DFT results

Within DFT-r2SCAN, the (0001) surface of BaMgPt2O6 in P63/mcm is found to have an ionization potential of 2.18 eV.
Sr₂Sb₂O₇ in Fd3̄m, No. 227 was studied in DFT-HSE06, where its magnetic moment equals 0.00 μB/atom.
Within r2SCAN+U, Mg₉Fe₃Al₈Si₁₂O₄₈ in C2, No. 5 (remark: the magnetic order is undecided) is found to have a largest atomic moment of 3.56 μB, a magnetisation of 0.06 T and a lead of parallel spins over the best other order of -1 meV per magnetic atom.
Within Boltzmann equation in the hybrid HSE06, rhombohedral Ca₃SiO₅ in R3m, No. 160 is found to have a share of the lattice thermal conductivity that is tunnelling between modes at 300 K by the Boltzmann equation in HSE06 of 21.23 %, a ratio of the best direction's lattice thermal conductivity to the worst's at 300 K by the Boltzmann equation in HSE06 of 1.11, a lattice thermal conductivity in its worst direction at 300 K by the Boltzmann equation in HSE06 of 2.49 W/(m K), a mean width of the phonons, as a share of their frequency, at 300 K by the Boltzmann equation in HSE06 of 2.79 % and a mean lattice thermal conductivity in HSE06 at 300 K of 2.7 W/(m K).
Sr2Hf2(O2)F10 in C2/m was studied in r2SCAN+rVV10, where its density equals 6.00 g/cm³, its energy above competing phases equals 89 meV/atom and its cohesive energy equals 5.84 eV/atom.
Within DFT-r2SCAN, Li2MgNb4O8 in P2/m is found to have a formation energy of -2.67 eV/atom.
Within DFT-HSE06, MgZnTi2O6 in R3 (remark: without LO-TO splitting) is found to have a highest zone-center phonon of 722 cm-1.
Within G0W0 from r2SCAN, with spin-orbit coupling where it matters, at 300 K, AlGeO₃ in P6₃/mcm, No. 193 (start: r²SCAN, carriers: holes) is found to have a density-of-states mass of the holes by G0W0 of 0.90 mₑ.